DFT results

Within MS2, rutile VO2 (P42/mnm) is found to have a density of states within about 0.2 eV of the Fermi level of 0.361 states/eV per atom, a spin polarisation near the Fermi level of 100 % and a largest spin moment on one atom of 1.099 μB.
V6Cu3Ag (Amm2) was studied in vdW-DF2, where its density of states within about 0.2 eV of the Fermi level equals 0.813 states/eV per atom.
Within rev-vdW-DF2, MoS6SnV (P3m1) (at 4 GPa) is found to have a change in volume of -7.644 %.
Within DFT-LDA, CS14 (R-3m) is found to have a mean electron effective mass of 0.68 m_e.
Within HSEsol+SOC, NiAgCu6 (P2/m) (at 5 GPa) is found to have a calculated band gap of 0.00 eV.
As2Ga5P2Sb (R3m) was studied in rSCAN (remark: doubtful: it includes the strain energy of another functional's geometry), where its formation energy equals -0.39 eV/atom.
Within r2SCAN meta-GGA, AlB2-type PuB2 (P6/mmm) (remark: not the ground state) is found to have a net magnetic moment of 1.48 μB/atom.
Fe3Pt (P2/m) was studied in PET-OMat-S (machine-learned potential), where its lowest optical phonon at the zone centre (negative if imaginary) equals 86.71 cm⁻¹.
BaFePtP2 (F222) (-1.5% uniaxial strain along [110]) was studied in HSE06 hybrid DFT, where its calculated band gap equals 0.00 eV.
Within r2SCAN meta-GGA, BaO8SrZr3 (Cm) (remark: doubtful) is found to have a hole mass (harmonic mean over directions) of 3.365 m_e.
N3Sc2Ti (P-3m1) was studied in rSCAN (remark: doubtful: it includes the strain energy of another functional's geometry), where its formation energy equals -2.15 eV/atom.
Within SOGGA, NbTa2W5 (Cmmm) is found to have a formation energy of -0.09 eV/atom.
Within r2SCAN meta-GGA, GaIn2N3Ti9 (P-3m1) is found to have a reflectance at 589 nm of 50.35 %, a refractive index at 589 nm of 4.339, an extinction coefficient at 589 nm of 2.540, a refractive index at 193 nm of 1.346 and an extinction coefficient at 193 nm of 2.579.
tantalum monosulfide (I41md) was studied in r2SCAN meta-GGA, where its elastic Debye temperature equals 397.0 K.
Within GGA-PBEsol, Sr2Pt4Si3 (I-4m2) (-3% biaxial strain in the (100) plane, other dimensions held) is found to have a reflectance at 589 nm of 47.78 %, a refractive index at 589 nm of 2.890, an extinction coefficient at 589 nm of 2.647, a refractive index at 193 nm of 1.498 and an extinction coefficient at 193 nm of 1.620.
Within DFT-LDA, C5H10N2Te2 (C2/c) (remark: doubtful: it includes the strain energy of another functional's geometry) is found to have a formation energy of -0.05 eV/atom.
HfPd2In (P4/mmm) (-1.5% uniaxial strain along [100]) was studied in r2SCAN meta-GGA, where its lattice constant c equals 6.418 Å, its density equals 11.64 g/cm³, its mean distance to the nearest neighbour equals 2.827 Å, its shortest distance from In to its first shell of neighbours equals 2.943 Å, its longest distance from In to its first shell of neighbours equals 3.393 Å and its mean transverse strain equals 0.615 %.
Within GGA-PBEsol, AsGaSZn (R3m) (-1.6% biaxial strain in the (0001) plane) is found to have a volume of 20.5 Å³/atom.
Within RPA@PBEsol, Cr2GeNi (P4/mmm) (remark: doubtful: it includes the strain energy of another functional's geometry) is found to have a formation energy of -0.02 eV/atom.
Hf2CrMn (Fm-3m) was studied in GGA-PBEsol, where its density of states within about 0.2 eV of the Fermi level equals 1.139 states/eV per atom, its mean Fermi velocity equals 3.399 10⁵ m/s, its spin polarisation near the Fermi level equals -68.64 %, its shear modulus (Hill average) equals 63.43 GPa, its Young's modulus (Hill average) equals 167.2 GPa and its elastic constant C11 equals 259.1 GPa.
Within DFT-LDA, MoSe4Ti (Cmm2) is found to have a density of states within about 0.2 eV of the Fermi level of 0.687 states/eV per atom.
Within PET-OMAD-S (machine-learned potential), Br6HfHg3Se2 (P21/c) (+2.25% shear strain between [100] and [010]) is found to have an energy relative to the unstrained cell of 0.538 meV/atom and a shear stress of 0.267 GPa.
Within AM05, NbMoTe4 (P-3m1) is found to have a density of states within about 0.4 eV of the Fermi level of 0.475 states/eV per atom.
Within r2SCAN meta-GGA, Al2LaMgPt2 (P-3m1) is found to have a volume of 19.8 Å³/atom.
Al4CdSb4Se (R3m) was studied in DFT-LDA (remark: doubtful: it includes the strain energy of another functional's geometry), where its formation energy equals -0.24 eV/atom.
Within HSE06 hybrid DFT, S2Sc (C2/m) is found to have a formation energy of -1.74 eV/atom.
Within DD-r²SCANH, FH4Na5 (R-3m) (-0.5% biaxial strain in the (0001) plane) is found to have a calculated smallest direct gap of 7.173 eV.
oxygen (P41212) was studied in rVV10 (remark: doubtful), where its volume equals 17.6 Å³/atom.
Within AM05, Ca6N6OW2 (R-3) (at 9 GPa) is found to have a hole mass (harmonic mean over directions) of 0.782 m_e.
In2LaMgNi2 (P-3m1) was studied in MACE-MPA-0 (machine-learned potential), where its bulk modulus equals 64 GPa.
PtS2TaTe2 (P3m1) was studied in r²SCAN+D3(BJ), where its volume equals 23.0 Å³/atom.
Within r2SCAN meta-GGA, Ga4AlP2As3 (Imm2) is found to have a volume of 21.7 Å³/atom.